At the r2SCAN with semicore states level, an O atom (bonded to 1 In and 2 Ga at 1.86 to 2.27 Å) in a-InGaZnO4 (cooling rate 3 K/ps) (defect-free, quenched sample 1) (remark: such values missed their lab check; a learned potential made the glass) shows a ¹⁷O C_Q of 5.90 MHz.
At the r2SCAN+rVV10 level, antipolar orthorhombic (Pbca) HfO2 doped with 25 cat.% Ce (stress-free, one quasi-random Hf24Ce8O64 cell) (remark: not checked against measurements) shows a relative energy with respect to the ferroelectric Pca2_1 phase of -3.4 meV per formula unit.
According to r2SCAN+rVV10, tetragonal Hf0.5Zr0.5O2 in P42/nmc with Sc at 6.25% of the cation sites, compensating O vacancies at 1.56% and non-compensating O vacancies at 1.56% of the O sites (stress-free, one quasi-random Hf15Zr15Sc2O62 cell) has an average Born effective charge of Sc of 3.93 e, an average Born effective charge of Hf of 5.30 e, an average Born effective charge of Zr of 5.22 e and an average Born effective charge of O of -2.67 e.
According to r2SCAN, Ti segregated to the Σ11 (113)[1-10] symmetric tilt GB in face-centred cubic Cu (substituting for Cu, 4.72 solute atoms per nm²) has a d_min(Ti-Cu) of 2.54 Å, a Bader charge qB of the Ti impurity of 1.39 e and a GB expansion along the plane normal, referenced to the clean GB of 0.17 Å.
According to LAK on r2SCAN geometries, an O atom (bonded to 1 In, 2 Ga and 1 Zn; 3.46 Å from the defect) at interstitial H (charge -1; as a hydroxyl; nearest metals Zn at 2.5 Å, In at 2.7 Å, In at 2.7 Å, In at 2.9 Å and Ga at 3.1 Å) in amorphous phase of In-Ga-Zn-O with 4:2:3 cation stoichiometry (remark: such values missed their lab check; a learned potential made the glass; it may ionize in a larger cell; metals trap two of the electrons, and in HSE06 such forms are almost never as stable as charge +1; the sign means little, as η is near 1) has a ¹⁷O C_Q of -1.84 MHz.
At the transition-state theory on r2SCAN+rVV10 level, the reaction [C5HF6O2]* + Ru(tmm)(CO)3 → [C5HF6O2]Ru(tmm)(CO)2* + CO (Ru(tmm)(CO)3 = tricarbonyl(trimethylenemethane)ruthenium) at a full inhibitor layer of hexafluoroacetylacetone (enol) (bound by Hhfac → C5HO2F6* + ½ H2; 2.8 per nm²), less one molecule per cell, on clean (100) surface of TiN (1.78 nm² cell, gas at 10 Pa) (remark: not checked against measurements; a structure isn't fully relaxed; from a constrained structure, not a true saddle; its electronic state is in doubt; with estimated vibrations) shows a log₁₀ of the Arrhenius prefactor for the surface reaction starting from the adsorbed state, in s⁻¹, at 250 °C of 11.3 and a log10 of the rate constant from the adsorbed state in s⁻¹ at 250 °C of -18.1.
At the HSE06-D3(BJ)//r2SCAN+rVV10 level, the etch step (*Si)2(*SiF)SiF + HF(g) → (*Si)(*SiF)SiF2 + *SiH (HF breaking the Si-Si back bond; doped with As; As in place of a subsurface Si, two bonds from the site) on (100) silicon with a 2×1 dimer reconstruction and every dimer atom singly F-terminated (1.18 nm² cell) (remark: not checked against measurements; a state is metallic, and so sensitive to the k-mesh; for very heavy doping, and the dopant's effect is uncertain by about 0.1 eV; its electronic state is in doubt) shows an E_rxn (product minus isolated reactants) of -0.51 eV.
At the HSE06-D3//r2SCAN+rVV10 level, SiH2Cl2 adsorbed on α-cristobalite SiO2(101) with a mixed termination of 2.4 trimethylsiloxy and 2.4 OH nm⁻² (coverage 0.61 per nm², intact) (remark: not checked against measurements; distant slab atoms move, so it may depend on the cell's size; one of several forms of this termination) shows an E_ads (negative for stable adsorption) of -0.54 eV.
According to RPBE-D3//r2SCAN+rVV10, Ga(NMe2)3 adsorbed on hydroxylated α-Al2O3(0001), with 15.3 bridging OH per nm² (coverage 0.73 per nm², intact) (remark: not checked against measurements; counts from the monomer, though the vapour can be largely dimers) has an E_ads (negative for stable adsorption) of -1.55 eV.
At the optB88-vdW//rev-vdW-DF2 level, CH2C(O)CHC(CH)O adsorbed on the Ru(10-11) surface (remark: the same calculation in rev-vdW-DF2 missed its lab check) shows an E_form (ref. CH4(g), H2O(g), H2(g)) of 4.11 eV.
At the HSE06 level, the Al-vacancy pair (Al_Ti–Va_O) in anatase (titania) (charge +2, spin 1/2, about C1 symmetry, nucleus: O with 3 Ti at 1.92 to 2.00 Å, 2.73 Å from the atom with the most spin) (remark: the defect's images may have set the spin's place) shows a ¹⁷O principal hyperfine coupling constant (smallest in magnitude) of -1.91 MHz, a ¹⁷O HFC principal value Aii (second largest in magnitude) of -2.06 MHz, a ¹⁷O HFC principal value Aii (greatest in magnitude) of -19.6 MHz and an A_iso^core(¹⁷O) of 4.84 MHz.
At the harmonic transition-state theory on optB88-vdW//rev-vdW-DF2 level, the reaction Ti(N(CH3)2)2* → Ti(N(CH3)2)* + N(CH3)2* on Al-terminated Al3Ti(110) (remark: the same calculation in rev-vdW-DF2 missed its lab check on barriers; the program warned about an electronic state) shows a log10 of the site-normalized backward rate constant in s⁻¹ at unit coverages, 300 °C of 9.7.
According to r2SCAN, self-localized holes in the peroxide configuration (q = +2) in an amorphous In-Ga-O network with 2 In to every 1 Ga (on atoms within a few Å of an O site at the top of the valence band, originally bonded to Ga at 1.82 Å, In at 2.11 Å, In at 2.25 Å) (remark: a learned potential made the glass; not checked against measurements, and a related check on crystals missed; one site in one model) has an Ec − ε(2+/0) of 1.34 eV and an ε(2+/0) − Ev of 0.20 eV.
At the PBE0-D3(BJ)//ωB97X-D3(BJ) level, the gas-phase reaction Mo(MeCp)(CO)(NO) + B(OH)(OSiH3)2 → MoH(OB(OSiH3)2)(MeCp)(CO)(NO) (second reactant: a molecular model of boron's hydroxyl; surface modeled: silica) (remark: not checked against measurements) shows a 298 K reaction enthalpy of -107.8 kJ/mol.
According to ωB97M-V without VV10//ωB97X-D3(BJ), gaseous MoH(CO)2 (name: dicarbonylhydridomolybdenum) (remark: not checked against measurements) has a mean electronic polarisability at zero frequency of 11.1 Å³.
At the r2SCAN+rVV10 level, the short-circuited CoSi2/o-ZrO2/CoSi2 heterostructure (polar Pca2_1 phase, Co-terminated electrodes, all layers (001)-oriented) (8 cation planes thick, fluorite-type CoSi2 strained to fit the film, abrupt single-domain model, polarization counted from cubic fluorite, at the interface that the polarization points toward) (remark: not checked against measurements; the film reconstructed here) shows a number of contacts per unit area between film Zr and electrode Si atoms of 3.8 per nm², a minimum Zr(film)–Si(electrode) interatomic distance d_min of 3.43 Å and an avg. contact length, film Zr to electrode Si of 3.43 Å.
According to PBEsol ΔSCF on r2SCAN+rVV10 geometries, a Si atom (bonded to 3 H and N; Si-N 1.73 Å; one of 2 alike) of intact adsorbed trisilylamine on Mo(110) with half a monolayer of O adsorbed at three-fold hollows in a (2×1) pattern (coverage 0.89 per nm²) (remark: its lab check passed, but had no case like this; at best metastable, as a reacted form is lower) has a Si 2p3/2 core-level binding energy relative to EF (calibrated against one experimental peak) of 100.93 eV.
According to r2SCAN, TiAl3-type Ga3Hf (remark: not checked against measurements) has a ρλ along the a axis at constant λ of 14.5 ×10⁻¹⁶ Ω m², a resistivity–mean free path product for transport along c, constant-λ approximation of 16.3 ×10⁻¹⁶ Ω m² and a directionally averaged resistivity–mean free path product, constant-λ approximation of 15.0 ×10⁻¹⁶ Ω m².
At the HSE06 level, Bi-for-S substitution in a freestanding 2H-phase WS2 monolayer (remark: such values missed their lab check) shows an ε(0/1-) − Ev of 1.06 eV, an Ec − ε(0/1-) of 1.30 eV and a charge-state transition energy E(0/-1) on the absolute vacuum scale of -5.05 eV.
According to HSE06 on r2SCAN geometries, an In atom (bonded to 6 O at 2.10 to 2.28 Å) (the higher in coupling of 2 such) in amorphous In-Ga-Zn oxide (In:Ga:Zn = 1:1:2) (defect-free, quenched sample 6) (remark: such values missed their lab check, which had only other elements; a learned potential made the glass) has a nuclear quadrupole interaction constant C_Q(¹¹⁵In) of 100 MHz.
According to PBEsol, the Si adatom on the C49 ZrSi2(001) slab ending in a mixed Si–Zr layer (ideal cut) (remark: the same calculation in r2SCAN missed its lab check on pure metals' adatoms; this ideal face wouldn't be stable in equilibrium) has a migration energy barrier in the [100] direction of 0.36 eV and an Em along [100] (from the lowest metastable state on the path) of 0.12 eV.
According to a mean-field microkinetic model on r2SCAN+rVV10//rev-vdW-DF2 (worse than guessing on published processes), thermal ALD of NiAl on Al/Ni-terminated NiAl(110) from NiCl2, then AlH3(N(CH3)3) (doses: 10 Pa for 2 s then 100 Pa for 10 s, with 5 s purges) (remark: this model missed its lab check; growth from the precursor alone may be false; unlimited, CVD-like growth from an endless supply of gas, off the film's composition, with solid C favoured; the amount may depend on the film's assumed reach; the co-reactant alone keeps depositing its own metal; the outcome rests on a by-product's vapour pressure, which is very unsure) has a net growth per cycle (GPC) of Al at 300 °C of 51000 atoms/nm² and a net growth per cycle (GPC) of Ni at 300 °C of 30 atoms/nm².
According to PBEsol ΔSCF on r2SCAN geometries, the B-O pair (B_Al–O_N) in wurtzite aluminum nitride (charge -1, atom: B with 3 N at 1.66 to 1.69 Å and 2 Al at 2.19 to 2.20 Å, part of the defect) (remark: such values missed their lab check, which had only other elements) has a B 1s BE shift referenced to the boron-on-aluminum defect with charge 0 of -2.92 eV.
At the rev-vdW-DF2 level, the reaction SiCl* → Cl* + Si* on Ni-terminated δ-Ni2Si(100) (axes b < a < c) (remark: this method missed its lab check; the saddle is mainly another motion than the bond's breaking) shows an activation barrier relative to the adsorbed reactant of 0.32 eV.